Computed values

Experiment gives RbCdF3 (Pm-3m) a density of 4.971 g/cm³ (perovskite (cubic), 298 K, X-ray). r²SCAN+rVV10 predicts that RbCdF₃ [No. 221] has a density of 5.00 g/cm^3, an energy relative to competing phases of -12 meV per atom and a crystal binding energy relative to isolated atoms of 3.71 eV per atom.
DFT-r2SCAN gives Ba2MgF6 [P-3m1] a density of 5.34 g/cm^3, an energy relative to competing phases of 7 meV per atom and a crystal binding energy relative to isolated atoms of 5.30 eV per atom.
DFT-r2SCAN predicts that VMoBe4 [F-43m] has a density of 5.06 g/cm^3, an energy relative to competing phases of -4 meV per atom, a crystal binding energy relative to isolated atoms of 4.54 eV per atom and a total density of states (TDOS) at E_F of 0.65 per eV per atom.
Measurements on Li2SiF6 (trigonal, P321) find a density of 2.914 g/cm³ (X-ray density). DFT-r2SCAN predicts that Li2SiF6 [P21212] has a density of 2.98 g/cm^3, an energy relative to competing phases of -75 meV per atom and a crystal binding energy relative to isolated atoms of 4.84 eV per atom.
DFT-r2SCAN predicts that NaRhAs [No. 139] has a density of 5.93 g/cm^3, an energy relative to competing phases of 63 meV per atom, a crystal binding energy relative to isolated atoms of 3.66 eV per atom and a total density of states (TDOS) at E_F of 0.36 per eV per atom.
DFT-r2SCAN predicts that KLa2MnS5 [I4/mcm] has a density of 3.99 g/cm^3, an energy relative to competing phases of 74 meV per atom, a crystal binding energy relative to isolated atoms of 4.84 eV per atom and a total density of states (TDOS) at E_F of 0.46 per eV per atom.
r²SCAN+rVV10 predicts that KAu₂As [No. 141] has a density of 6.78 g/cm^3, a crystal binding energy relative to isolated atoms of 3.15 eV per atom and a total density of states (TDOS) at E_F of 0.066 per eV per atom.
r²SCAN+D4 gives PF3 [Pnma] a density of 2.13 g/cm^3 and an energy relative to competing phases of 39 meV per atom.
DFT-r2SCAN predicts that LuCo₄B [No. 191] has a density of 9.75 g/cm^3, an energy relative to competing phases of 53 meV per atom, a crystal binding energy relative to isolated atoms of 5.14 eV per atom and a total density of states (TDOS) at E_F of 0.98 per eV per atom.
DFT-r2SCAN gives Ba₂SrMoO₆ [No. 14] a density of 5.83 g/cm^3 and a crystal binding energy relative to isolated atoms of 5.72 eV per atom.
DFT-r2SCAN gives CuAl2PN4 [I-4] a density of 4.28 g/cm^3, an energy relative to competing phases of 16 meV per atom and a crystal binding energy relative to isolated atoms of 5.14 eV per atom.
Measurements on CuFeS2 (chalcopyrite, I-42d) find a density of 4.35 g/cm³ (from specific gravity). DFT-r2SCAN gives CuFeS₂ [No. 160] a density of 4.21 g/cm^3, an energy relative to competing phases of 66 meV per atom and a crystal binding energy relative to isolated atoms of 4.09 eV per atom.